MoS2, recoiling Mo atom, 2H polytype, bonded to 6 S, 150-atom cell at 0 K, at r2SCAN+rVV10's lattice, kicked along [-0.32 1 -0.68 -0.47], 16° from pointing at a bonded neighbour, on a line that passes 0.7 Å from the S atom 2.3 Å ahead; r2SCAN molecular dynamics (remark: not checked against measurements); threshold displacement energy (for any lasting damage): 21.6 eV; threshold displacement energy (for a Frenkel pair, not necessarily of the struck atom): 21.6 eV
Si2N2O, lattice Si atom given an initial recoil energy, sinoite structure, c < b < a, PKA bonded to 3 N and 1 O, 200-atom cell, 0 K, recoil along [0.15 0.22 -1], 48° from the nearest bond direction, impact parameter 0.8 Å to the N atom 3.1 Å ahead; r2SCAN molecular dynamics (remark: this method missed its lab check in oxides); threshold displacement energy (for any lasting damage): 59.0 eV
Sb2Te3, lattice Te atom given an initial recoil energy, tetradymite structure, PKA bonded to 6 Sb, 140-atom supercell at 0 K, r2SCAN+rVV10 lattice constants, recoil direction [0.61 -1 0.39 -0.08], 37° off the nearest bond direction, impact parameter 1.6 Å to the Te atom 4.0 Å ahead; r2SCAN molecular dynamics (remark: not checked against measurements); threshold displacement energy (for any lasting damage): 19.7 eV